r2SCAN ΔSCF on r2SCAN+rVV10 geometries run on clean RuAl(110), Cl atom (in Cl3OW; bonded to W, and to Ru of the surface) of reacted WOCl4 (split into Cl3OW (on Al and Ru) and Cl (on Al and Ru)), 1.00 nm⁻² coverage (remark: its lab check passed, but had no case like this; other products may be lower) finished: core-level Cl 2p3/2 binding energy (from the Fermi level, calibrated to one measured line) = 199.11 eV
HSE06 on r2SCAN+rVV10 geometries run on wurtzite AlN doped with 25% Sc on the cation sites, ε = +1% (biaxial), (0001) film, Al₃₆Sc₁₂N₄₈ SQS supercell, collective wurtzite-to-wurtzite inversion via the layered-hexagonal geometry finished: calculated band gap (at the transition state) = 2.82 eV
PBE0-D3(BJ)//ωB97X-D3(BJ) run on gas-phase ligand exchange Pt(acac)2 + Si2H6 → PtH(acac) + CH3C(O)CHC(CH3)OSiH2SiH3, acac: acetylacetonate (remark: not checked against measurements) finished: transition-state enthalpy at 298 K (relative to the separated reactants, singlet path, step 2 of 2) = 38.7 kJ/mol
optB88-vdW//rev-vdW-DF2 run on decomposition of adsorbed CHCC to adsorbed CH and adsorbed C2 on the Ru(0001) surface (remark: not checked against measurements) finished: reaction energy (each species adsorbed separately) = -0.20 eV
HSE06-D3(BJ)//r2SCAN+rVV10 with a ωB97M-V cluster correction run on amorphous SiO₂ with a surface OH density of 4.1 nm⁻², etch step (*O)3SiCl + HCl(g) → (*O)2SiCl2 + *OH (HCl breaking the Si-O back bond), Si site with initial Si-O bond lengths of 1.61, 1.62 and 1.64 Å and Si-Cl of 2.04 Å, cleavage of the 1.64 Å bond, 1.45 nm² surface cell (remark: r2SCAN+rVV10 missed its lab check on barriers; one patch of a glass that a learned potential made; one site of one small amorphous model; the reference surface relaxed to a lower form; the surface is metastable, as it has a lower form) finished: activation barrier (from the adsorbed state) = 1.42 eV, transition-state energy (relative to the separated reactants) = 0.97 eV, reverse barrier = 1.55 eV
r2SCAN meta-GGA run on a-InGaO (In:Ga = 1:1), O atom (bonded to 2 In and 1 Ga; 2.93 Å from the defect) at an O vacancy holding two H (charge 0; as two H on metals; the missing O was bonded to 1 In and 2 Ga; nearest metals Ga at 1.9 Å, Ga at 2.0 Å, In at 2.2 Å, In at 3.5 Å and Ga at 3.7 Å) (remark: such values missed their lab check; a learned potential made the glass) finished: quadrupole coupling C_Q of ¹⁷O = 5.26 MHz, field-gradient asymmetry η = 0.89
RPBE on rescaled r2SCAN geometries run on CoAl (space group Pm-3m), F trapped at a vacancy of Co, F next to 1 Co and 4 Al, including the vacancy's formation, F taken from HF with release of H2, removed Co referred to the pure element (remark: not checked against measurements; run without spin, though r2SCAN would give the crystal moments) finished: solution energy (without zero-point energy) = 2.61 eV, solution energy (with zero-point energy from r2SCAN) = 2.53 eV
r2SCAN meta-GGA run on amorphous In-Ga-Zn oxide (In:Ga:Zn = 10:1:1), In atom (neighbours O at 2.08, 2.11, 2.11, 2.24, 2.29 and 2.52 Å; nearest metal Ga at 3.18 Å; 2.52 Å from the defect) at interstitial H (charge +1; as a hydroxyl; nearest metals In at 2.5 Å, In at 2.6 Å, In at 2.7 Å, In at 2.9 Å and In at 3.1 Å) (remark: such values missed their lab check, which had only other elements; a learned potential made the glass; includes a lasting rearrangement of the glass) finished: quadrupole coupling C_Q of ¹¹⁵In = -246 MHz, field-gradient asymmetry η = 0.55
r2SCAN+rVV10//rev-vdW-DF2 run on CH₃CCH on (010)-oriented ScSi with a mixed Sc/Si terminating layer (crystal axes chosen so that c < a < b) (remark: the same calculation in rev-vdW-DF2 missed its lab check) finished: adsorption energy (negative if bound) = -1.89 eV, formation energy (against CH4(g) and H2(g)) = 3.42 eV
rev-vdW-DF2 run on Al(CH3)3F adsorbed on Mo(321) (remark: this method missed its lab check; a bond is so stretched that an adsorbate may be little more than its pieces) finished: formation energy (against Al(s), CH4(g), HF(g) and H2(g)) = -1.58 eV
transition-state theory on PBEsol with r2SCAN+rVV10's prefactor run on one adsorbed Ir atom on a (100)-oriented Cu substrate compressed by 1.5% along both in-plane directions (remark: not checked against measurements) finished: rate per path of hopping in the easiest direction (25 °C) = 1.7e-07 s⁻¹, rate per path of hopping in the easiest direction (100 °C) = 0.0013 s⁻¹, rate per path of hopping in the easiest direction (250 °C) = 32 s⁻¹, rate per path of hopping in the easiest direction (400 °C) = 8900 s⁻¹
HSE06 ΔSCF on r2SCAN+rVV10 geometries run on amorphous InGaZnO₄ with 6.9 OH groups/nm², Cl atom (bonded to Zn; accepting 2 H bonds from O) of intact adsorbed ZnCl2, 0.86 nm⁻² coverage (remark: its lab check passed, but had no case like this; one small patch, and a learned potential made the glass; the surface is metastable, as it has a lower form; a bond of the surface opens) finished: core-level Cl 2p3/2 binding energy (from the vacuum level of the adsorbate-free surface, calibrated to one measured line) = 203.69 eV
r2SCAN+rVV10 run on amorphous SiCN:H dielectric whose H atomic fraction is 21% (represented by Si₄₆N₃₂C₂₆H₂₈), one Kr atom, TS, one cell's bottleneck, 9 Si/4 C/5 N ring, center 1.28 Å from nearest pristine-glass atom, min. contact 2.17 Å (Kr–H) (remark: the glass is a bond-switching model) finished: harmonic wavenumber of the guest with the glass held still (highest mode) = 200 cm-1, harmonic wavenumber of the guest with the glass held still (2nd highest mode) = 150 cm-1
r2SCAN+rVV10 run on initially bare bixbyite Y₂O₃(111) surface at an adsorbed HCl coverage of 1.5 nm⁻², simulation cell with a 1.94 nm² cross-section parallel to the surface (remark: from a provisional projection) finished: mean Cl-Y ICOHP (added Cl bonded to 3 Y) = -1.99 eV, mean Cl-Y bond order ICOBI (added Cl bonded to 3 Y) = 0.29
ωB97M-V/SMD//B3LYP-D4 run on aqueous-phase Si–O bond-breaking reaction between HF and Si(OH)₂F-OH, 1 M etchant, 3 more waters treated explicitly, associative channel (remark: this method missed its lab check; the change with temperature is unreliable) finished: Gibbs energy barrier at 80 °C (largest rise from the reactants or any minimum reached first) = 50.0 kJ/mol, log10 of the Eyring rate per bond in s⁻¹ (80 °C, 1 mol/L of etchant) = 5.5
HISS run on β-Ga2O3 (space group C2/m), As on O's site, on the O site with 4 Ga neighbours at a mean 2.01 Å, net spin 1 μB at charge +4 and 0 μB at charge +3 (remark: it has rearranged away from the named sites; one charge is never the lowest (negative U); an unsure charge correction) finished: mass-weighted displacement ΔQ between the charge states (+4/+3) = 6.72 amu^½ Å, largest displacement of an atom between the charge states (+4/+3) = 0.70 Å